Calculated properties

| Compound | System | Functional | Remark | Result |
|---|---|---|---|---|
| Y-O bond breaking by H3PO4(aq) in Y2O3 modeled as an Y(OH)2(H2O)-OY(OH)2(H2O) cluster | 3 further explicit waters, etchant at 1 mol/L, an alternative to the lowest path found, a path on which the metal first binds the new group | ωB97M-V/C-PCM//B3LYP-D4 | this method missed its lab check; rough, as a constrained structure stands in for a saddle; the metal has fewer neighbors than in many solids, so may react far more easily than its film; the metal may hold too few waters; ωB97M-V's barriers on metals are below measured ones; forms with a further bridge, which can be much lower, were left out | Gibbs free energy barrier at 25 °C (largest rise from the reactants or any preceding minimum) 75.6 kJ/mol |
| the aqueous cleavage of the Ge-Ge bond of GeH(SiH3)2-GeH3 (a cluster model of SiGe) by water | 3 further explicit waters, in pure water, direct path with no adduct | r2SCAN-D4/SMD//B3LYP-D4 | this method missed its lab check; ωB97M-V's barriers for Ge and SiGe are far above those from measured etch rates | Gibbs free energy barrier at 25 °C (largest rise from the reactants or any preceding minimum) 181.8 kJ/mol; log10 k (Eyring, per bond, k in s⁻¹, 25 °C, pure water) -19.1 |
| attack of aqueous F⁻, accompanied by NH4⁺, on SiO2 (modeled by the Si(OSiH3)3-OH cluster) with rupture of the Si–O bond | 3 further explicit waters, etchant at 1 mol/L, its parts already together, an alternative to the lowest path found, associative path | r2SCAN-D4/SMD//B3LYP-D4 | this method missed its lab check | Gibbs free energy barrier at 25 °C (largest rise from the reactants or any preceding minimum) 73.1 kJ/mol |
| reaction Si(SiH3)F2-SiH3 + OH⁻ (Si-Si cleavage, aqueous, Si cluster model) | 3 further explicit waters, etchant at 1 mol/L, associative path | PBE0-D3(BJ)/SMD//B3LYP-D4 | this method missed its lab check | Gibbs free energy barrier at 25 °C (largest rise from the reactants or any preceding minimum) 41.2 kJ/mol; log10(k_Eyring/s⁻¹) per bond at 25 °C with 1 mol/L etchant 5.6 |
| acid hydrolysis of the Si–O bond in the low-k organosilicate cluster model Si(CH3)3-OSiH3 by aqueous H3O⁺ | 3 further explicit waters, etchant at 1 mol/L, direct path with no adduct | LC-ωPBE-D3(BJ)/SMD//B3LYP-D4 | this method missed its lab check; probably too high, as the hydronium must stay beside the bond | Gibbs free energy barrier at 25 °C (largest rise from the reactants or any preceding minimum) 96.4 kJ/mol; log10(k_Eyring/s⁻¹) per bond at 25 °C with 1 mol/L etchant -4.1 |
| aqueous cleavage of the Si-N bond of Si(NHSiH3)3-NH2 (a cluster model of silicon nitride) by water (helped by acetic acid) | 3 further explicit waters, etchant at 1 mol/L, associative path | PBE0-D3(BJ)/SMD//B3LYP-D4 | this method missed its lab check; ωB97M-V's Si-N barriers are far below those from measured etch rates | Gibbs free energy barrier at 25 °C (largest rise from the reactants or any preceding minimum) 51.5 kJ/mol; log10(k_Eyring/s⁻¹) per bond at 25 °C with 1 mol/L etchant 3.8 |
| aqueous cleavage of the Ge-Ge bond of GeH2(GeH3)-GeH3 (a cluster model of germanium) by HO2⁻ (keeping its O-O bond) | 3 further explicit waters, etchant at 1 mol/L, direct path with no adduct | ωB97M-V/SMD//B3LYP-D4 | this method missed its lab check; ωB97M-V's barriers for Ge and SiGe are far above those from measured etch rates | Gibbs free energy barrier at 25 °C (largest rise from the reactants or any preceding minimum) 105.6 kJ/mol; log10(k_Eyring/s⁻¹) per bond at 25 °C with 1 mol/L etchant -5.7; base-10 logarithm of the second-order rate constant per bond in L/(mol·s) from the Eyring equation at 25 °C and infinite dilution -5.7 |
| Si-Ge bond oxidation in an aqueous medium with H2O2 as the oxidizing agent (SiGe represented by a SiH3-GeH3 cluster) | 3 further explicit waters, etchant at 1 mol/L, multistep oxidation | PBE0-D3(BJ)/SMD//B3LYP-D4 | this method missed its lab check; ωB97M-V's barriers for Ge and SiGe are far above those from measured etch rates | Gibbs free energy barrier at 25 °C (largest rise from the reactants or any preceding minimum) 120.7 kJ/mol; log10(k_Eyring/s⁻¹) per bond at 25 °C with 1 mol/L etchant -8.4 |
| the aqueous cleavage of the Si-O bond of SiF3-OSiH3 (a cluster model of SiO2) by H2F3⁻ | 3 further explicit waters, etchant at 1 mol/L, associative path | LC-ωPBE-D3(BJ)/SMD//B3LYP-D4 | this method missed its lab check | Gibbs free energy barrier at 25 °C (largest rise from the reactants or any preceding minimum) 33.7 kJ/mol; log10(k_Eyring/s⁻¹) per bond at 25 °C with 1 mol/L etchant 6.9 |
| aqueous cleavage of the Si-N bond of Si(OH)3-NH2 (a cluster model of silicon nitride) by water (helped by acetic acid) | 3 further explicit waters, etchant at 1 mol/L, associative path | r2SCAN-D4/SMD//B3LYP-D4 | this method missed its lab check; ωB97M-V's Si-N barriers are far below those from measured etch rates | Gibbs free energy barrier at 25 °C (largest rise from the reactants or any preceding minimum) 14.7 kJ/mol; log10(k_Eyring/s⁻¹) per bond at 25 °C with 1 mol/L etchant 10.2 |
| the aqueous cleavage of the Ge-Ge bond of Ge(GeH3)3-GeH3 (a cluster model of germanium) by OH⁻ | 3 further explicit waters, etchant at 1 mol/L, direct path with no adduct | ωB97M-V/SMD//B3LYP-D4 | this method missed its lab check; ωB97M-V's barriers for Ge and SiGe are far above those from measured etch rates | Gibbs free energy barrier at 25 °C (largest rise from the reactants or any preceding minimum) 121.6 kJ/mol; log10(k_Eyring/s⁻¹) per bond at 25 °C with 1 mol/L etchant -8.5; base-10 logarithm of the second-order rate constant per bond in L/(mol·s) from the Eyring equation at 25 °C and infinite dilution -8.5 |
| aqueous Hf-O scission with OH⁻ as the etching species (Hf(OH)3-OHf(OH)3 cluster for HfO2) | 3 further explicit waters, etchant at 1 mol/L, hydrolysis | r2SCAN-D4/SMD//B3LYP-D4 | this method missed its lab check; the metal has fewer neighbors than in many solids, so may react far more easily than its film; the metal may hold too few waters; ωB97M-V's barriers on metals are below measured ones; forms with a further bridge, which can be much lower, were left out | Gibbs free energy barrier at 25 °C (largest rise from the reactants or any preceding minimum) 48.5 kJ/mol; log10(k_Eyring/s⁻¹) per bond at 25 °C with 1 mol/L etchant 4.3 |
| aqueous-phase Ge–Si bond scission in the SiGe cluster model GeH2(SiH3)-SiH3 by HO2⁻ without O–O cleavage in the anion | 3 further explicit waters, etchant at 1 mol/L, direct path with no adduct | PBE0-D3(BJ)/SMD//B3LYP-D4 | this method missed its lab check; rough, as its top isn't a saddle; ωB97M-V's barriers for Ge and SiGe are far above those from measured etch rates | Gibbs free energy barrier at 25 °C (largest rise from the reactants or any preceding minimum) 125.4 kJ/mol; log10(k_Eyring/s⁻¹) per bond at 25 °C with 1 mol/L etchant -9.2 |
| the aqueous oxidation of the Si-Sn bond of Si(OH)3-SnH3 (a cluster model of SiGeSn) by peracetic acid | 3 further explicit waters, etchant at 1 mol/L, multistep oxidation | PBE0-D3(BJ)/SMD//B3LYP-D4 | this method missed its lab check | Gibbs free energy barrier at 25 °C (largest rise from the reactants or any preceding minimum) 67.0 kJ/mol; log10(k_Eyring/s⁻¹) per bond at 25 °C with 1 mol/L etchant 1.1 |
| Ga-As bond oxidation in an aqueous medium with H2O2 as the oxidizing agent (GaAs represented by a Ga(OH)2(H2O)-AsH2 cluster) | 2 further explicit waters, etchant at 1 mol/L, an alternative to the lowest path found, multistep oxidation | LC-ωPBE-D3(BJ)/SMD//B3LYP-D4 | this method missed its lab check; the metal has fewer neighbors than in many solids, so may react far more easily than its film; the metal may hold too few waters; ωB97M-V's barriers on metals are below measured ones | Gibbs free energy barrier at 25 °C (largest rise from the reactants or any preceding minimum) 127.9 kJ/mol |
| the aqueous cleavage of the Si-O bond of Si(OSiH3)F2-OSiH3 (a cluster model of SiO2) by two HF | 3 further explicit waters, etchant at 1 mol/L, its parts already together, associative path | ωB97M-V/C-PCM//B3LYP-D4 | this method missed its lab check | Gibbs free energy barrier at 25 °C (largest rise from the reactants or any preceding minimum) 59.0 kJ/mol; log10 of the Eyring rate constant per bond (s⁻¹) at 25 °C and 1 M preassociated etchant 2.5 |
| aqueous cleavage of the Si-N bond of Si(SiH3)(NH2)2-NHSiH3 (a cluster model of silicon-rich nitride) by H3PO4 | 3 further explicit waters, etchant at 1 mol/L, an alternative to the lowest path found, associative path | ωB97M-V/C-PCM//B3LYP-D4 | this method missed its lab check; rough, as a constrained structure stands in for a saddle; ωB97M-V's Si-N barriers are far below those from measured etch rates | Gibbs free energy barrier at 25 °C (largest rise from the reactants or any preceding minimum) 93.1 kJ/mol |
| cleavage of the Si-O bond in the hydrogen silsesquioxane model cluster SiH2(OSiH3)-OSiH3 by aqueous OH⁻ | 3 further explicit waters, etchant at 1 mol/L, associative path | DLPNO-CCSD(T)/CBS//B3LYP-D4 plus ωB97M-V/SMD solvation | this method missed its lab check | Gibbs free energy barrier at 25 °C (largest rise from the reactants or any preceding minimum) 48.1 kJ/mol; log10(k_Eyring/s⁻¹) per bond at 25 °C with 1 mol/L etchant 4.4 |
| hydrolysis of the Si–N linkage of the Si(NH2)2-NH moiety in a ring-shaped silicon nitride model cluster, Si(NH2)2NH(SiH2NH), in water with H3O⁺ acting as the acid | 3 further explicit waters, etchant at 1 mol/L, an alternative to the lowest path found, associative path | PBE0-D3(BJ)/SMD//B3LYP-D4 | this method missed its lab check; ωB97M-V's Si-N barriers are far below those from measured etch rates | Gibbs free energy barrier at 25 °C (largest rise from the reactants or any preceding minimum) 18.8 kJ/mol |
| the aqueous cleavage of the Si-N bond of Si(NHSiH3)2F-NHSiH3 (a cluster model of silicon nitride) by F⁻ | 3 further explicit waters, etchant at 1 mol/L, an alternative to the lowest path found, associative path | LC-ωPBE-D3(BJ)/SMD//B3LYP-D4 | this method missed its lab check; ωB97M-V's Si-N barriers are far below those from measured etch rates | Gibbs free energy barrier at 25 °C (largest rise from the reactants or any preceding minimum) 94.0 kJ/mol |
| scission by aqueous HF2⁻ of the Ti–N bond in a Ti(OH)3-NH2 cluster modeling the oxidized surface of titanium nitride | 3 further explicit waters, etchant at 1 mol/L, a path on which the metal first binds the new group | LC-ωPBE-D3(BJ)/SMD//B3LYP-D4 | this method missed its lab check; the metal has fewer neighbors than in many solids, so may react far more easily than its film; the metal may hold too few waters; ωB97M-V's barriers on metals are below measured ones | Gibbs free energy barrier at 25 °C (largest rise from the reactants or any preceding minimum) 26.8 kJ/mol; log10(k_Eyring/s⁻¹) per bond at 25 °C with 1 mol/L etchant 8.1 |
| the aqueous cleavage of the Si-O bond of Si(CH3)(OH)2-OSi(OH)3 (a cluster model of a low-k organosilicate) by H3PO4 | 3 further explicit waters, etchant at 1 mol/L, associative path | r2SCAN-D4/SMD//B3LYP-D4 | this method missed its lab check | Gibbs free energy barrier at 25 °C (largest rise from the reactants or any preceding minimum) 75.1 kJ/mol; log10(k_Eyring/s⁻¹) per bond at 25 °C with 1 mol/L etchant -0.4 |
| the aqueous cleavage of the Si-O bond of Si(OH)3-OSiH3 (a cluster model of SiO2) by acid hydrolysis with H3O⁺ | 3 further explicit waters, etchant at 1 mol/L, associative path | PBE0-D3(BJ)/SMD//B3LYP-D4 | this method missed its lab check; probably too high, as the hydronium must stay beside the bond | Gibbs free energy barrier at 25 °C (largest rise from the reactants or any preceding minimum) 86.2 kJ/mol; log10(k_Eyring/s⁻¹) per bond at 25 °C with 1 mol/L etchant -2.3 |
| In-N bond breaking by HBr(aq) in InN modeled as an In(OH)2(H2O)-NH2 cluster | 3 further explicit waters, etchant at 1 mol/L, its parts already together, a path on which the metal first binds the new group | r2SCAN-D4/SMD//B3LYP-D4 | this method missed its lab check; the metal has fewer neighbors than in many solids, so may react far more easily than its film; the metal may hold too few waters; ωB97M-V's barriers on metals are below measured ones | Gibbs free energy barrier at 25 °C (largest rise from the reactants or any preceding minimum) 38.8 kJ/mol; log10 of the Eyring rate constant per bond (s⁻¹) at 25 °C and 1 M preassociated etchant 6.0 |
| aqueous reaction in which water, with help from H3PO4, splits the Si-N bond of SiH2(NH2)-NHSiH3 (a molecular model of polysilazane or H-rich nitride) | 3 further explicit waters, etchant at 1 mol/L, associative path | ωB97M-V/SMD//B3LYP-D4 | this method missed its lab check; probably overstates the barrier, as another protonated group would leave first; ωB97M-V's Si-N barriers are far below those from measured etch rates | Gibbs free energy barrier at 25 °C (largest rise from the reactants or any preceding minimum) 34.4 kJ/mol; log10(k_Eyring/s⁻¹) per bond at 25 °C with 1 mol/L etchant 6.8 |
| aqueous Ga-As scission with OH⁻ as the etching species (Ga(OH)2(H2O)-AsH2 cluster for GaAs) | 3 further explicit waters, etchant at 1 mol/L, an alternative to the lowest path found, hydrolysis | ωB97M-V/C-PCM//B3LYP-D4 | this method missed its lab check; the metal has fewer neighbors than in many solids, so may react far more easily than its film; the metal may hold too few waters; ωB97M-V's barriers on metals are below measured ones | Gibbs free energy barrier at 25 °C (largest rise from the reactants or any preceding minimum) 140.3 kJ/mol |
| Si–N bond cleavage in SiF3-NHSiH3 (a silicon nitride cluster model) by OH⁻ with N(CH3)4⁺ in aqueous solution | 3 further explicit waters, etchant at 1 mol/L, its parts already together, associative path | ωB97M-V/C-PCM//B3LYP-D4 | this method missed its lab check; ωB97M-V's Si-N barriers are far below those from measured etch rates | Gibbs free energy barrier at 25 °C (largest rise from the reactants or any preceding minimum) 65.9 kJ/mol; log10 of the Eyring rate constant per bond (s⁻¹) at 25 °C and 1 M preassociated etchant 1.2 |
| breaking of the Si-O bond in a cluster model of SiO2, Si(OSiH3)(OH)2-OH, by HF with H3O⁺ participation in the aqueous phase | 3 further explicit waters, etchant at 1 mol/L, its parts already together, an alternative to the lowest path found, associative path | r2SCAN-D4/SMD//B3LYP-D4 | this method missed its lab check | Gibbs free energy barrier at 25 °C (largest rise from the reactants or any preceding minimum) 64.0 kJ/mol |
| the aqueous cleavage of the Si-O bond of Si(CH3)(OH)2-OSiH3 (a cluster model of a low-k organosilicate) by H3PO4 | 3 further explicit waters, etchant at 1 mol/L, an alternative to the lowest path found, associative path | ωB97M-V/SMD//B3LYP-D4 | this method missed its lab check; a structure keeps a stray imaginary mode | Gibbs free energy barrier at 25 °C (largest rise from the reactants or any preceding minimum) 90.0 kJ/mol |
| Si–C bond cleavage in the SiC or SiCO cluster model Si(OH)3-CH2SiH3 by HF in aqueous solution | 1 further explicit water, etchant at 1 mol/L, an alternative to the lowest path found, direct path with no adduct | LC-ωPBE-D3(BJ)/SMD//B3LYP-D4 | this method missed its lab check | Gibbs free energy barrier at 25 °C (largest rise from the reactants or any preceding minimum) 181.4 kJ/mol |
| rupture of the Si–N linkage of Si(NHSiH3)2(OH)–NHSiH3 (a molecular model of silicon nitride) by H3PO4 and H3O⁺ acting together in water | 3 further explicit waters, etchant at 1 mol/L, its parts already together, associative path | ωB97M-V/SMD//B3LYP-D4 | this method missed its lab check; ωB97M-V's Si-N barriers are far below those from measured etch rates | Gibbs free energy barrier at 25 °C (largest rise from the reactants or any preceding minimum) 35.8 kJ/mol; log10 of the Eyring rate constant per bond (s⁻¹) at 25 °C and 1 M preassociated etchant 6.5 |
| Si-Si scission by NH3(aq) (Si model cluster: Si(SiH3)F2-SiH3) | 3 further explicit waters, etchant at 1 mol/L, associative path | r2SCAN-D4/SMD//B3LYP-D4 | this method missed its lab check | Gibbs energy of activation at 25 °C taken as the largest increase from the reactants or any preceding minimum on or off the reaction path 105.5 kJ/mol; log10(k_Eyring/s⁻¹) per bond at 25 °C with 1 mol/L etchant -5.7 |